DFT results

Calculations on Cs<sub>3</sub>RbTeSSe<sub>4</sub> (space group Cm) with DFT (PBEsol) yield a volume of 36 Å³ per atom.
With vdW-DF-cx, we obtain for Mo substituting for Te (site 3 of 5) in In7Te10 (space group R32) (1 in 20) a net spin moment of the cell of 4 μB and a largest spin moment on one atom of 3.763 μB.
With r2SCAN meta-GGA, we obtain for Mg<sub>Ti</sub> in TiMn<sub>2</sub>Ge (space group Fm-3m) (1-in-8 replacement) (remark: doubtful) a lattice constant a of 6.105 Å, a mean distance from the doped site to its 8 nearest neighbours of 2.683 Å and a change in volume per atom of 1.716 %.
With PET-OMAD-S (machine-learned potential), we obtain for CaLaZnIn (space group F-43m) a lowest optical phonon at the zone centre (negative if imaginary) of 82.31 cm⁻¹.
Calculations on Sr2ZnSb2 (space group Cmc21) with HSE06 hybrid DFT yield a formation energy of -1.0 eV per atom.
Calculations on the (100) Pt<sub>4</sub>Zn<sub>3</sub>Ga surface (space group I4/mmm) (t<sub>film</sub> = 6.0 Å) with HISS yield a calculated band gap of 0.0 eV.
Calculations on Sr<sub>K</sub> in KLa<sub>2</sub>TaO<sub>6</sub> (space group R3) (1-in-4 replacement) with SOGGA (remark: doubtful: it includes the strain energy of another functional's geometry) yield a substitution energy of -1.3 eV.
With DFT-LDA, we obtain for In<sub>Sn</sub> in Mg<sub>2</sub>SnGeN<sub>4</sub> (space group Pmn2<sub>1</sub>) (1-in-4 replacement) (remark: doubtful: it includes the strain energy of another functional's geometry) a substitution energy of 1.8 eV.